DFT results

Task: estimate the SevenNet-l3i5 (machine-learned potential) result for rhombohedral HfTi2Cr2N5 [R3m].
Answer: shear modulus (Hill average) 39.09 GPa, Young's modulus (Hill average) 110.1 GPa, elastic constant C11 272.1 GPa, elastic constant C12 175.4 GPa, elastic constant C13 154.1 GPa and elastic constant C33 292.7 GPa

Q: What does PET-OMat-S (machine-learned potential) give for 1T-PdSe2 (remark: doubtful: it includes the strain energy of another functional's geometry)?
A: The formation energy is -0.28 eV/atom.

Task: estimate the GGA-PBEsol result for orthorhombic PbSrHfTiO6 [Pmm2] (remark: doubtful).
Answer: mean electron effective mass 0.77 m_e

Task: estimate the GGA-PBEsol result for rhombohedral Co3GeSnS2 [R-3m] (under biaxial strain of -0.5% in the (0001) plane).
Answer: strain normal to the (0001) plane 0.366 %